Computed values

With PBEsol+DMFT, we obtain for Cs₃RhF₆ (R3̄, No. 148) a largest persistent d-electron local moment in the paramagnet of 0.000 μB and a maximum instantaneous local moment of a d shell of 0.795 μB.
With PBEsol+DMFT, we obtain for TaMoNiAl (F4̄3m, No. 216) a largest persistent d-electron local moment in the paramagnet of 0.052 μB, a maximum instantaneous local moment of a d shell of 1.635 μB and a QP mass enhancement of 1.131.
Calculations on MnHfBr₆ (R3̄, No. 148) (in the MnPtBr₆ lattice) with PBEsol+DMFT yield a largest persistent d-electron local moment in the paramagnet of 4.834 μB and a maximum instantaneous local moment of a d shell of 4.851 μB.
Calculations on VW2C2N (Amm2) (on the lattice of NbW2C2N) with PBEsol+DMFT yield a largest persistent d-electron local moment in the paramagnet of 0.044 μB, a maximum instantaneous local moment of a d shell of 1.736 μB and a QP mass enhancement of 1.130.
With PBEsol+DMFT, we obtain for Ni₃Ge (P6₃/mmc, No. 194) a largest persistent d-electron local moment in the paramagnet of 0.078 μB, a maximum instantaneous local moment of a d shell of 0.999 μB and a QP mass enhancement of 1.459.
With PBEsol+DMFT, we obtain for Ti₄AlN₂S (P6̄m2, No. 187) a largest persistent d-electron local moment in the paramagnet of 0.118 μB, a maximum instantaneous local moment of a d shell of 1.551 μB and a QP mass enhancement of 1.195.
With PBEsol+DMFT, we obtain for Ni3PtN (Pm-3m) a largest persistent d-electron local moment in the paramagnet of 0.207 μB, a maximum instantaneous local moment of a d shell of 1.092 μB and a QP mass enhancement of 1.529.
With PBEsol+DMFT, we obtain for TiAl3-type VPt₃ a largest persistent d-electron local moment in the paramagnet of 0.645 μB, a maximum instantaneous local moment of a d shell of 1.973 μB and a QP mass enhancement of 1.399.
With PBEsol+DMFT, we obtain for NiGe (P2₁3, No. 198) a largest persistent d-electron local moment in the paramagnet of 0.044 μB, a maximum instantaneous local moment of a d shell of 0.974 μB and a QP mass enhancement of 1.187.
Calculations on Sc₂VZnN (P4/mmm, No. 123) with PBEsol+DMFT yield a largest persistent d-electron local moment in the paramagnet of 1.376 μB and a maximum instantaneous local moment of a d shell of 2.223 μB.
Calculations on BaMn₂Bi₂ (I4/mmm, No. 139) with PBEsol+DMFT yield a largest persistent d-electron local moment in the paramagnet of 4.718 μB and a maximum instantaneous local moment of a d shell of 4.750 μB.
Calculations on YNi₆P₄ (P6̄m2, No. 187) with PBEsol+DMFT yield a largest persistent d-electron local moment in the paramagnet of 0.055 μB, a maximum instantaneous local moment of a d shell of 1.009 μB and a QP mass enhancement of 1.213.